According to PBEsol+D3, Al on the Mg site (AlMg) in Zn2CdMgO4 (P-42m, No. 111) (substitution level 1/4) (remark: doubtful) has a substitution energy of -0.86 eV. According to rVV10, Ta on the vanadium site (Ta_V) in CrV3Zr2 (R-3m, No. 166) (substitution level 1/12) (remark: doubtful: it includes the strain energy of another functional's geometry) has a substitution energy of 0.15 eV.